First-principles data

Ta3In2Se6 (R32) by HSE06 (remark: doubtful: it includes the strain energy of another functional's geometry) -> E_form -0.8 eV per atom
ordered Hg0.2Zn0.8S0.2Te0.8 (Imm2) by SOGGA (remark: doubtful: it includes the strain energy of another functional's geometry) -> E_form -0.3 eV per atom
CaPt2Ga2 (P4/nmm) by LDA (remark: doubtful: it includes the strain energy of another functional's geometry) -> E_form -0.9 eV per atom
ordered PbS0.75Te0.25 (Fmmm) by PBEsol -> E_form -0.5 eV per atom
C40 CrSi2 (P6_222) by SevenNet-l3i5 (machine-learned potential) -> E_form -0.4 eV per atom [experiment: formation enthalpy = -100.5 kJ/mol (hexagonal, 298 K)]
Hf3S4Se2 (P31m), nanosheet, 1L by r2SCAN+D3(BJ)+SOC (remark: doubtful: it includes the strain energy of another functional's geometry) -> E_form -1.7 eV per atom
PdAu8Zn6 (R-3) by HSE06 (remark: doubtful: it includes the strain energy of another functional's geometry) -> E_form -0.2 eV per atom
ordered PdGeSe0.25S0.75 (P1) by PBEsol -> E_form -0.5 eV per atom
arsenopyrite-type FeAsTe by SevenNet-l3i5 (machine-learned potential) -> E_form -0.2 eV per atom
LaSnSbO6 (P-31m) by WC (remark: doubtful: it includes the strain energy of another functional's geometry) -> E_form -2.1 eV per atom
ScBi2AlO6 (P21/c) by r2SCAN -> E_form -2.4 eV per atom
Mg4Hf4CuAg3Zn4 (P-43m) by PET-OMat-S (machine-learned potential) -> E_form -0.1 eV per atom